| crystal | space group | theory | remark | result |
|---|---|---|---|---|
| Li2MnTeO6 | P-31c, trigonal | PBE | - | density ρ 4.52 g/cc; decomposition energy (negative if stable) -35 meV/atom; cohesive energy (E_coh) 4.44 eV/atom |
| Cs2Ca3Ge8 | C2/m, monoclinic | r2SCAN | - | density ρ 4.15 g/cc; decomposition energy (negative if stable) 81 meV/atom; cohesive energy (E_coh) 3.38 eV/atom |
| Ce2Mn2Cu6Zn9 | R-3m, rhombohedral | PBE | - | V/N 15.4 Å³/atom |
| Rb2PtP2 | Cmcm | PBE | - | decomposition energy (negative if stable) -105 meV/atom |
| Y2RuPtGa2 | Pmn21 | PBE | - | density ρ 8.71 g/cc; decomposition energy (negative if stable) -20 meV/atom; cohesive energy (E_coh) 5.14 eV/atom; DOS(EF) 0.60 per eV per atom |
| TlHgF3 | Cmcm, orthorhombic | HSE06 | - | V/N 18.6 Å³/atom |
| CeAgSi | P63mc, hexagonal | r2SCAN | - | density ρ 6.66 g/cc; decomposition energy (negative if stable) -42 meV/atom; cohesive energy (E_coh) 4.39 eV/atom; DOS(EF) 0.12 per eV per atom |
| PaPtGa | P-62m, hexagonal | PBEsol | - | formation energy per atom -0.83 eV/atom |
| ZnBe2N2 | I4/mmm, tetragonal | PBEsol | - | total magnetic moment per atom 0.00 Bohr magnetons per atom |
| NaGd2F7 | C2/m | PBE | - | V/N 13.5 Å³/atom |
| K2Pd3O4 | Fddd, orthorhombic | HSE06 | - | calculated Eg (direct) 2.99 eV |
| La6Ni4O13 | Amm2 | r2SCAN+U | - | calculated band gap Eg 1.45 eV |
| NaMn2AsO6 | R3, rhombohedral | r2SCAN | - | V/N 10.4 Å³/atom |
| SmAuAs2 | Pnma, orthorhombic | r2SCAN | 4f moments left out | total magnetic moment per atom 0.00 Bohr magnetons per atom |
| AgBiCr4O14 | I4 | PBE | - | formation energy per atom -1.57 eV/atom |
| YPt2Al | R-3m, rhombohedral | r2SCAN | - | V/N 19.1 Å³/atom |
| CsV2NSe2 | P4/mmm, tetragonal | r2SCAN+rVV10 | - | V/N 20.6 Å³/atom |
| AgCa2YSe4 | Cmmm | r2SCAN | - | V/N 25.2 Å³/atom |
| CsZn2(BO3)F2 | R32 | HSE06 | - | calculated Eg (direct) 5.90 eV; density ρ 3.62 g/cc; decomposition energy (negative if stable) -18 meV/atom |
| Zn3In2S6 | P3m1, trigonal | r2SCAN+rVV10 | - | decomposition energy (negative if stable) 81 meV/atom; cohesive energy (E_coh) 3.42 eV/atom |
| LuCl2F | P63/mmc, hexagonal | r2SCAN+rVV10 | - | V/N 20.4 Å³/atom |
| LaPdPb | P-62m, hexagonal | r2SCAN | - | bulk modulus B 80 GPa |
| Tl2Mn(H2P2O7)2·2H2O | P-1 | r2SCAN+U | the magnetic order is undecided | maximum on-site magnetic moment 4.28 μ_B; saturation magnetisation μ_0M_s 0.15 T; energy of the lowest non-ferromagnetic order relative to the ferromagnetic state 0.0 meV per magnetic atom |
| SrRh2BeSi | I4mm, tetragonal | r2SCAN | - | formation energy per atom -0.76 eV/atom |